First-principles data

compound & case & method & remark & result \\
\hline
β-Si3N4(0001) with 6.0 NH2 and 6.0 NH per nm² & band of the antisymmetric N-H stretch of weakly hydrogen-bonded NH2 bonded to Si (one mode per cell) at the reacting site before the step N-H* + SiCl4 → N-SiCl3* + HCl, 1.5 nm² cell & r2SCAN+rVV10 & - & bond length averaged over the stretching bonds 1.011 Å; Cartesian interatomic force constant along the bond 41.9 eV/Å²; hydrogen-bonding distance r(H···N) 2.24 Å \\
α-cristobalite SiO2(101) with 4.9 single silanols per nm² & band of the O-H stretch of hydrogen-bonded OH bonded to Si (2 modes per cell) at the reacting site before the step Hf-O-H* + TiCl4 → Hf-O-TiCl3* + HCl (earlier: HfCl4 binds at O-H and loses Cl as HCl, then H2O replaces the grafted group's Cl with OH, releasing HCl (three times)), 1.6 nm² cell & DFT (PBEsol) & - & bond length averaged over the stretching bonds 1.004 Å \\
bare (110)-oriented Mo & band of the C-C stretch of CH3 bonded to C (mixed with the rock of CH3 bonded to C; the 2nd highest in wavenumber of 3 such; one mode per cell) at the reacting site after the step SiH3(NiPr2) → SiH3* + NiPr2*, supercell cross-section 1.1 nm² & r2SCAN+rVV10 & the product may have lower forms & bond length averaged over the stretching bonds 1.527 Å; Cartesian interatomic force constant along the bond 16.7 eV/Å²; proportion of the band due to the named motion 53 % \\
bare Ru(0001) & band of the symmetric Ru-C stretch of CH3 bonded to three Ru (one mode per cell) at the reacting site after the step InMe3 → InMe2* + Me*, 1.0 nm² cell & DFT (PBEsol) & the product may have lower forms & bond length averaged over the stretching bonds 2.238 Å \\